Simulation summary

r2SCAN+D3(BJ) gives trigonal PtPBr [P3m1, no. 156] a density of electronic states g(E) within roughly 0.4 eV on either side of the Fermi level of 0.085 states/eV per atom.
PBEsol gives a neutral titanium antisite on the sulfur site in hexagonal TiS [P6̄m2, no. 187] (periodic cell with 36 atoms) a density of electronic states g(E) within roughly 0.4 eV on either side of the Fermi level of 0.479 states/eV per atom.
PBE predicts that orthorhombic Ag₃Cu₃Sn₂ [Pmm2, no. 25] has a density of electronic states g(E) within roughly 0.4 eV on either side of the Fermi level of 0.267 states/eV per atom.
PBE predicts that rock-salt CdTe [Fm-3m] (remark: doubtful) has a density of electronic states g(E) within roughly 0.4 eV on either side of the Fermi level of 0.343 states/eV per atom.
PBE predicts that a freestanding sheet of V₃CrO₄Cl₄ has a density of electronic states g(E) within roughly 0.4 eV on either side of the Fermi level of 0.601 states/eV per atom, a near-E_F spin polarization of 99.98 %, an average in-plane Young's modulus Y_2D of 57.76 N/m, a maximum spin magnetic moment on a single atom of 2.498 μ_B and a ΔE_mix vs. isostructural 2D CrOCl and 2D VOCl of 4.652 meV atom⁻¹.
r²SCAN gives boron substituting for carbon in cubic Ti₂C (doped with 25% boron) a density of electronic states g(E) within roughly 0.4 eV on either side of the Fermi level of 0.574 states/eV per atom.
PBE predicts that hafnium substituting for titanium in A15 Ti₃Ir (doped with 16.7% hafnium) has a density of electronic states g(E) within roughly 0.4 eV on either side of the Fermi level of 1.220 states/eV per atom.
PBE predicts that tetragonal ordered Hf₀.₄Ti₀.₆N [I4/mmm, no. 139] has a density of electronic states g(E) within roughly 0.4 eV on either side of the Fermi level of 0.378 states/eV per atom.
PBE predicts that orthorhombic Mg₅Al₃ [Amm2, no. 38] has a density of electronic states g(E) within roughly 0.4 eV on either side of the Fermi level of 0.420 states/eV per atom.
PBE predicts that monoclinic Ti₃IrSi₄ [Pm, no. 6] has a density of electronic states g(E) within roughly 0.4 eV on either side of the Fermi level of 0.580 states/eV per atom.
PBEsol gives a neutral Al vacancy (site 7 of 7) in Ti2TaNi2Al11 [P4mm] (32-atom cell) a density of electronic states g(E) within roughly 0.4 eV on either side of the Fermi level of 0.419 states/eV per atom.
RPBE gives a neutral Sn-on-Ge antisite in GeSi3C3Sn [P3m1] (32-atom cell) a density of electronic states g(E) within roughly 0.4 eV on either side of the Fermi level of 0.148 states/eV per atom.
PBE predicts that the neutral aluminum vacancy in orthorhombic BAlPSb [Pmm2, no. 25] (periodic cell with 32 atoms) (remark: doubtful) has a density of electronic states g(E) within roughly 0.4 eV on either side of the Fermi level of 0.098 states/eV per atom.
SCAN predicts that C substituting for N (site 1 of 4) in Hf5ZrN6 [P2/m] (16.7% C) has a density of electronic states g(E) within roughly 0.4 eV on either side of the Fermi level of 0.266 states/eV per atom.
PBE predicts that trigonal ordered W₀.₅Mo₀.₅Al₅ [P312, no. 149] has a density of electronic states g(E) within roughly 0.4 eV on either side of the Fermi level of 0.194 states/eV per atom, a shear modulus (VRH average) of 97.72 GPa, a VRH Young's modulus of 231.5 GPa, an elastic constant C11 of 236.6 GPa, an elastic constant C12 of 61.30 GPa and an elastic constant C13 of 58.05 GPa.
optB86b-vdW gives monoclinic CoPtNi₂Si₄ [P2₁/m, no. 11] a density of electronic states g(E) within roughly 0.4 eV on either side of the Fermi level of 0.289 states/eV per atom.
PBE gives trigonal NaCu₄S₄ [P3̄m1, no. 164] a density of electronic states g(E) within roughly 0.4 eV on either side of the Fermi level of 0.259 states/eV per atom.
PBE gives orthorhombic Ti₂NbN₃ [Immm, no. 71] a density of electronic states g(E) within roughly 0.4 eV on either side of the Fermi level of 0.442 states/eV per atom.
PBEsol gives the neutral chromium vacancy in FeSi-type CrSi (periodic cell with 32 atoms) a density of electronic states g(E) within roughly 0.4 eV on either side of the Fermi level of 0.903 states/eV per atom.
r²SCAN gives chlorine substituting for selenium (site 1 of 6) in trigonal ordered PtS₀.₅Se₁.₅ [P3m1, no. 156] (1 out of 18) a density of electronic states g(E) within roughly 0.4 eV on either side of the Fermi level of 0.237 states/eV per atom.
LDA predicts that hexagonal BaCuO₃ [P6₃/mmc, no. 194] has a density of electronic states g(E) within roughly 0.4 eV on either side of the Fermi level of 0.770 states/eV per atom and a maximum spin magnetic moment on a single atom of 0.000 μ_B.
PBE gives the neutral arsenic vacancy (site 2 of 2) in monoclinic ordered Ba₀.₅Sr₀.₅Pd₂As₂ [C2/m, no. 12] (periodic cell with 30 atoms) a density of electronic states g(E) within roughly 0.4 eV on either side of the Fermi level of 0.475 states/eV per atom.
LDA gives aluminum substituting for tin in rhombohedral CdSnSb₂ [R3m, no. 160] (1 out of 7) a density of electronic states g(E) within roughly 0.4 eV on either side of the Fermi level of 0.238 states/eV per atom.
PBE gives Pt3PdSi2 [C222] a density of electronic states g(E) within roughly 0.4 eV on either side of the Fermi level of 0.310 states/eV per atom.